Computed values

With r²SCAN + T-matrix and Boltzmann transport, we obtain for a manganese substitutional on carbon in 3C-silicon carbide (defect charge +1, 2S = 2, off-center Mn (vacancy-interstitial-like geometry), n$_{def}$ = 1×10²⁰ cm⁻³, phonon-carrier scattering not included) (remark: this method missed its lab check on dopants that give free carriers; leaves out scattering by the defect's spin or reorientation; may not be converged in the phonon mesh) a LTC at 300 K with the defect modelled solely by its mass difference ΔM of 279 W/(m·K).
With PBEsol (partly with r²SCAN force constants) + T-matrix and Boltzmann transport, we obtain for a germanium substitutional on zinc in indium gallium zinc oxide (ZnInGaO$_4$) (R3m) (modeled as ordered, 1 x 10^20 defects per cm^3 of charge +2, ignoring phonon scattering by free carriers, mean over all directions) (remark: the same calculation in r2SCAN missed its lab check on dopants that give free carriers; the defect's scattering is probably a little low; the real, disordered material conducts heat much less well) a lattice thermal conductivity at 300 K with a boundary scattering length of 20 nm of 4.85 W/(m·K), a lattice thermal conductivity at 300 K with a boundary scattering length of 100 nm of 8.28 W/(m·K) and a lattice thermal conductivity at 300 K with a boundary scattering length of 1000 nm of 13.9 W/(m·K).
With r²SCAN + T-matrix and Boltzmann transport, we obtain for hafnium on a lattice site in diamond (carbon) (with 1 × 10²⁰ cm⁻³ of charge-neutral defects) (remark: this method missed its lab check) a LTC at 300 K with the defect modelled solely by its mass difference ΔM of 496 W/(m·K) and a lattice thermal conductivity κ$_L$ at 300 K including only the force-constant perturbation of the defect of 697 W/(m·K).